First-principles data

GeSi₂Ta₂V (Cmmm) by PBEsol -> mean density of states in a window of roughly ±0.2 eV centred on EF 0.542 states/eV per atom, direction-averaged Drude plasma frequency 6.102 eV, (ρλ)_avg over directions 8.726 10⁻¹⁶ Ω m²
Au₂Cu₃ (I4/mmm), 12 GPa by optB88-vdW -> mean density of states in a window of roughly ±0.2 eV centred on EF 0.277 states/eV per atom
ordered Hf₀.₅Zr₀.₅NbGe (I4mm) by HISS -> mean density of states in a window of roughly ±0.2 eV centred on EF 0.353 states/eV per atom
Al₆AuBa₂Cu (R3̄m) by rev-vdW-DF2 -> mean density of states in a window of roughly ±0.2 eV centred on EF 0.342 states/eV per atom
tungsten diboride (WB₂) (R3̄m) by r²SCAN -> mean density of states in a window of roughly ±0.2 eV centred on EF 0.285 states/eV per atom
AlNiZr₂ (Pmm2) by HSE06 -> mean density of states in a window of roughly ±0.2 eV centred on EF 0.616 states/eV per atom, average electron speed at the Fermi level 2.945 10⁵ m/s, Hill-averaged shear modulus GH 40.16 GPa, modulus of elasticity (Hill average) 107.6 GPa, ν_VRH 0.339, polycrystalline longitudinal sound velocity 5.174 km s⁻¹
InZr₃ (I4/mmm) by r²SCAN -> mean density of states in a window of roughly ±0.2 eV centred on EF 0.841 states/eV per atom, average electron speed at the Fermi level 3.328 10⁵ m/s, direction-averaged Drude plasma frequency 3.734 eV, basal-plane Drude plasma energy ħω_p 4.258 eV, ωp ∥ c 2.360 eV, (ρλ)_avg over directions 14.14 10⁻¹⁶ Ω m²
CrZrCN (R3m) by rSCAN (remark: not the ground state) -> mean density of states in a window of roughly ±0.2 eV centred on EF 0.266 states/eV per atom, average electron speed at the Fermi level 3.905 10⁵ m/s, spin polarization around the Fermi energy 57.21 %, maximum local spin moment 2.752 μ_B
Au₂Sn₂Sr (I4/mmm) by TPSS -> mean density of states in a window of roughly ±0.2 eV centred on EF 0.433 states/eV per atom
CuRu₂Sc₃ (P4/mmm) by HSE12 -> mean density of states in a window of roughly ±0.2 eV centred on EF 0.456 states/eV per atom
Hf2PtAl3 (Cmmm) by HSE06 -> mean density of states in a window of roughly ±0.2 eV centred on EF 0.396 states/eV per atom, Hill-averaged shear modulus GH 81.89 GPa, modulus of elasticity (Hill average) 205.1 GPa, ν_VRH 0.252, polycrystalline longitudinal sound velocity 4.931 km s⁻¹, isotropic aggregate VS 2.839 km s⁻¹
NbZr2CN2 (I4mm), on the lattice of HfZr2CN2 by rMS-RPBEl -> mean density of states in a window of roughly ±0.2 eV centred on EF 0.321 states/eV per atom
ordered Mo₀.₅W₀.₅Ge₂ (Cmmm) by PBEsol -> mean density of states in a window of roughly ±0.2 eV centred on EF 0.264 states/eV per atom
Ag₄NiZn₃ (P4/mmm) by LDA -> mean density of states in a window of roughly ±0.2 eV centred on EF 0.405 states/eV per atom
Zr3SSeTe4 (P3m1), +2% biaxial strain in the (0001) plane, other dimensions held by EV93 -> mean density of states in a window of roughly ±0.2 eV centred on EF 0.144 states/eV per atom
MnGaSi (I4/mmm) by MGGAC -> mean density of states in a window of roughly ±0.2 eV centred on EF 0.404 states/eV per atom
GaLa₂Si₂ (P4/mbm) by LDA (VWN) (remark: doubtful: the k-mesh, or the interpolation on it, may be too coarse) -> mean density of states in a window of roughly ±0.2 eV centred on EF 0.527 states/eV per atom
Ge₂La₂Se (R3̄m), +2.25% [0001]/[112̄0] shear strain by LDA -> mean density of states in a window of roughly ±0.2 eV centred on EF 0.385 states/eV per atom, strain-induced change in total energy 2.092 meV atom⁻¹, tangential stress 1.211 GPa
As₃Bi₂Ga₃In₂ (R3m), using the In₂Ga₃As₃Sb₂ cell parameters by r²SCAN -> mean density of states in a window of roughly ±0.2 eV centred on EF 0.086 states/eV per atom
BiO₂Y₂ (I4/mmm), ε_[100] = +4.5%, uniaxial by AM05 -> mean density of states in a window of roughly ±0.2 eV centred on EF 0.132 states/eV per atom
3R-TaSe2 (R3m), +3% shear strain between [1-100] and [11-20] by r²SCAN -> mean density of states in a window of roughly ±0.2 eV centred on EF 0.758 states/eV per atom, average electron speed at the Fermi level 2.753 10⁵ m/s
Ni₂P₂Zr (I4/mmm) by optB86b-vdW -> mean density of states in a window of roughly ±0.2 eV centred on EF 0.406 states/eV per atom
platinum digermanide (PtGe₂) (Pnnm) by PBEsol -> mean density of states in a window of roughly ±0.2 eV centred on EF 0.351 states/eV per atom, direction-averaged Drude plasma frequency 4.320 eV, (ρλ)_avg over directions 17.12 10⁻¹⁶ Ω m²
CrV₃ (P4/mmm) by HSE06 -> mean density of states in a window of roughly ±0.2 eV centred on EF 1.018 states/eV per atom, average electron speed at the Fermi level 4.494 10⁵ m/s